DFT results

We ran ωB97M-V/SMD//B3LYP-D4 on the Ge-Ge bond oxidation by aqueous H2O2 in wet etching of germanium (modeled as a GeH2(GeH3)-GeH3 cluster) (+3 explicit H2O, 1 M etchant, 1-step oxidation) (remark: this method missed its lab check; ωB97M-V's barriers for Ge and SiGe are far above those from measured etch rates) and found that its log10 of the per-bond transition state theory rate in s⁻¹ at 25 °C in 1 M etchant is -18.2 and its Eyring log(k_2/M⁻¹ s⁻¹) per bond at 25 °C and infinite dilution is -18.2.

When Hf–O bond cleavage in Hf(OH)3-OHf(OH)3 (a cluster model of HfO2) by HF2⁻ in aqueous solution (explicit solvation by 4 further H2O, 1 mol dm⁻³ etchant, mechanism in which the metal first coordinates the new ligand) is calculated with LC-ωPBE-D3(BJ)/SMD//B3LYP-D4 (remark: this method missed its lab check; includes the metal's uptake of water; the metal may hold too few waters; forms with a further bridge, which can be much lower, were left out), the G_rel of the product complex (25 °C, reference: infinitely separated reactants) is -167.5 kJ mol⁻¹.

When N on O's site next to Si on Hf's site in HfSiO4 [I41/amd] (charge 0, spin 1/2, about Cs symmetry, nucleus: O with 1 Si at 1.63 Å and 2 Hf at 2.11 to 2.27 Å, 2.92 Å from the atom with the most spin, mean of 2 alike) is calculated with HSE06, the oxygen-17 hyperfine interaction tensor eigenvalue closest to zero is -1.96 MHz, the oxygen-17 hyperfine interaction tensor eigenvalue with the middle absolute value is -2.05 MHz, the largest-magnitude principal value of the ¹⁷O hyperfine tensor is -9.73 MHz and the A_iso^core(¹⁷O) is 1.84 MHz.

When the adsorbed product of the step W(CO)6 → W(CO)5* + CO* on clean (111) surface of iridium (surface coverage 0.98 nm⁻²) is calculated with r2SCAN on r2SCAN+rVV10 geometries (remark: the product may have lower forms), the work function after adsorption is 5.82 eV.

When the reaction 3 Mo(N(CH3)2)4(g) + SiH3N(CH3)2(g) → Mo3Si(s) + 8 HN(CH3)2(g) + 5 CH3NCH2(g) is calculated with RPBE//rev-vdW-DF2 (remark: this method missed its lab check, putting depositions too far uphill), the E_elec(products) − E_elec(reactants) is -2.04 eV, the reaction free energy ΔG(T = 200 °C, p_i = 1 bar for each gas) is -8.80 eV, the reaction free energy ΔG(T = 300 °C, p_i = 1 bar for each gas) is -10.17 eV and the reaction free energy ΔG(T = 400 °C, p_i = 1 bar for each gas) is -11.53 eV.

When an O atom (in ClOS; bonded to S, and to Hf of the surface) of reacted SOCl2 (split into ClOS (on Hf and O) and Cl (on Hf)) on clean monoclinic HfO2(-111) surface (surface coverage 0.76 nm⁻²) is calculated with PBEsol ΔSCF on r2SCAN+rVV10 geometries (remark: not checked against measurements; other products may be lower), the chemical shift ΔE_b of the oxygen 1s binding energy relative to oxygen bonded to sulfur in SOCl2 vapour is -1.39 eV.

When O on C's site next to a vacancy of C in 4H-SiC [P63mc] (on the hexagonal site of C and the quasi-cubic site of C, net spin 0 μB at charge +2 and 1 μB at charge +1) is calculated with HISS (remark: such values missed their lab check), the vertical emission energy for recombination of a conduction band electron with the defect in charge state +2 is 1.46 eV, the E_opt (vertical), electron photoionization to the conduction band from charge +1 is 2.70 eV, the vertical emission energy for radiative capture of a hole by the defect in charge state +1 is 0.98 eV and the vertical hole photoionization energy of the defect in charge state +2 is 2.22 eV.

When SiH2I2* → SiH2I* + I* on the Si-terminated CoSi2(111) surface with 3.6 CO/nm² preadsorbed (simulation cell of 1.12 nm² in the surface plane) is calculated with harmonic transition-state theory on r2SCAN+rVV10//rev-vdW-DF2 (remark: the same calculation in rev-vdW-DF2 missed its lab check on clean surfaces' barriers; any barrier to entering the layer is left out), the log10 of the reactive sticking probability at 300 °C, assuming no blocking by the layer is -3.6.

We ran optB88-vdW//rev-vdW-DF2 on SiH4 adsorbed on Ni/Si-terminated NiSi(111) precovered with 1.3 iPr-amd per nm² (1.54 nm² cell, iPr-amd: N,N'-diisopropylacetamidinate) (remark: the same calculation in rev-vdW-DF2 missed its lab check on clean surfaces; an adsorbed state may be short-lived; the clean surface's cell may differ in width) and found that its change in E_ads with respect to the pristine surface (positive = less strongly bound) is -0.11 eV.

We ran rev-vdW-DF2 on the reaction AlCl3* → AlCl2* + Cl* on Al-terminated Al3Ta(110) precovered with 7.2 Br per nm² (1.4 nm² cell) (remark: this method missed its lab check on clean surfaces' barriers; the layer has a lower arrangement that the search missed; the surface itself rearranges; may include a further rebuilding of the surface; any barrier to entering the layer is left out) and found that its E_a,app (from the gas-phase reactant) is -0.18 eV.

We ran RPBE on diffusion of the pair of substitutional Cl and a vacancy on Ni sites along the Σ5 (310)[001] symmetric tilt grain boundary in CsCl-type NiAl (remark: not checked against measurements) and found that its segregation energy relative to the same defect in bulk NiAl (negative = favourable) is -1.95 eV.

When the aqueous cleavage of the Ge-O bond of GeH(GeH3)2-OH (a cluster model of germanium) by water (pure water, 3 explicit water molecules added, via the associative pathway) is calculated with ωB97M-V/SMD//B3LYP-D4 (remark: this method missed its lab check), the in vacuo electronic energy contribution to the free energy of activation at 25 °C is 83.9 kJ mol⁻¹, the ΔΔG‡_solv (continuum model, 25 °C) is -24.8 kJ mol⁻¹, the ΔZPE‡ at 25 °C is -1.3 kJ mol⁻¹, the thermal enthalpy part of the Gibbs energy barrier at 25 °C is 0.7 kJ mol⁻¹ and the entropic contribution (−TΔS‡) to the Gibbs free energy of activation at 25 °C is 42.8 kJ mol⁻¹.

When Sn on Nb's site in Nb4N3 [I4/mmm] (the lowest of the inequivalent sites, rich limits set by the pure elements or spontaneous vacancies, ignoring other compounds) is calculated with r2SCAN (remark: not checked against measurements), the solution energy of Sn under Nb-rich conditions, relative to bulk Sn is 4.23 eV and the solution energy of Sn under N-rich conditions, relative to bulk Sn is 2.60 eV.

We ran HSE06 on r2SCAN geometries on an O atom (bonded to 2 In and 1 Ga; 3.76 Å from the defect) at interstitial H (charge +1; as a hydroxyl; nearest metals Ga at 2.4 Å, In at 2.6 Å, Ga at 3.1 Å, Ga at 3.2 Å and In at 3.2 Å) in amorphous In-Ga-O with In:Ga = 1:2 (remark: such values missed their lab check; a learned potential made the glass; includes a lasting rearrangement of the glass) and found that its oxygen-17 quadrupolar coupling C_Q is 6.30 MHz.

We ran r2SCAN+rVV10//rev-vdW-DF2 on C2H5 adsorbed on Mo(110) precovered with 2.9 (CH3)3CN per nm² (1.75 nm² cell) (remark: the same calculation in rev-vdW-DF2 missed its lab check on clean surfaces) and found that its formation energy referenced to gas-phase CH4 and H2 is 0.68 eV.

When ring opening of adsorbed cyclo[CCHCH(O)CHCH] to CHCCHCHCHO* on Pt(111) is calculated with RPBE//rev-vdW-DF2, the activation energy from the adsorbed reactant is 0.79 eV.